Computed values

Task: estimate the r²SCAN with hybrid band edges result for the GaN/amorphous Sc0.9P0.1O1.6 interface (remark: a learned potential made the glass; this method missed its lab check).
Answer: VBO (GaN − Sc0.9P0.1O1.6) 0.987 eV

Task: estimate the r²SCAN+rVV10 with HSE06 band edges result for tetragonal NbAs(001)/rhombohedral GeTe(11-20) (remark: this method failed a lab check: a barrier's change between two metals on one substrate).
Answer: Schottky barrier height for holes -0.04 eV

Q: What does r²SCAN+rVV10 with HSE06 band edges give for hexagonal Sm(0001)/rhombohedral GeTe(11-20) (remark: this method failed a lab check: a barrier's change between two metals on one substrate; 4f levels left out)?
A: The Schottky barrier height for holes is 0.28 eV.

Q: What does r²SCAN with hybrid band edges give for amorphous Ti0.8Al0.2O1.9 on GaN (remark: a learned potential made the glass; this method missed its lab check)?
A: The VBO (GaN − Ti0.8Al0.2O1.9) is 1.079 eV.

Task: estimate the r²SCAN+rVV10 with HSE06 band edges result for α-Pt2Si(100)/trigonal BaMg2Bi2(10-11) (remark: this method failed a lab check: a barrier's change between two metals on one substrate).
Answer: Schottky barrier height for holes 0.11 eV

Q: What does r²SCAN+rVV10 with HSE06 band edges give for fcc Au(111)/rhombohedral GeTe(11-20) (remark: this method failed a lab check: a barrier's change between two metals on one substrate)?
A: The Schottky barrier height for holes is -0.05 eV.

Q: What does r²SCAN+rVV10 with HSE06 band edges give for rhombohedral MoB2(10-11)/rhombohedral GeTe(11-20) (remark: this method failed a lab check: a barrier's change between two metals on one substrate)?
A: The Schottky barrier height for holes is 0.15 eV.

Q: What does r²SCAN+rVV10 with HSE06 band edges give for hexagonal Tc(0001)/rhombohedral GeTe(11-20) (remark: this method failed a lab check: a barrier's change between two metals on one substrate)?
A: The Schottky barrier height for holes is 0.28 eV.

Task: estimate the r²SCAN+rVV10 with HSE06 band edges result for cubic ScPd3(110)/cubic InSb(110) (remark: this method failed a lab check: a barrier's change between two metals on one substrate).
Answer: Schottky barrier height for holes 0.13 eV

Task: estimate the r²SCAN with hybrid band edges result for the GaN/amorphous Ti0.9Be0.1O1.9 interface (remark: a learned potential made the glass; this method missed its lab check).
Answer: VBO (GaN − Ti0.9Be0.1O1.9) 1.141 eV

Task: estimate the r²SCAN with HSE06 band edges result for the Si0.25Ge0.75(001)/amorphous SiO2 interface (remark: the glass was annealed by switching bonds; this method missed its lab check).
Answer: VBO (Si0.25Ge0.75 − SiO2) 4.19 eV and CBM of SiO2 above the VBM of Si0.25Ge0.75 2.99 eV

Task: estimate the r²SCAN+rVV10 with HSE06 band edges result for tetragonal FeNi(101)/trigonal SrMg2Bi2(0001) (remark: this method failed a lab check: a barrier's change between two metals on one substrate).
Answer: Schottky barrier height for holes 0.09 eV